DFT results

| Compound | Symmetry | Case | Functional | Result |
|---|---|---|---|---|
| SrCu2O2 | I41/amd | +2% biaxial strain in the (001) plane | PET-OMat-S (machine-learned potential) | E_strain 3.159 meV/atom; average in-plane normal stress (+ tensile, − compressive) 1.661 GPa |
| PtMn3 | P-4m2, tetragonal | (100) biaxial strain, ε = +3% | DFT (r2SCAN) | magnetic moment per atom 0.00 Bohr magnetons per atom |
| Ni2Co7 | P-31m, trigonal | - | DFT (PBEsol) | magnetic moment per atom 1.39 Bohr magnetons per atom |
| Ba2SnO2Se2 | P21/m | - | PBEsol+D3(BJ) | calculated lowest direct bandgap 1.651 eV |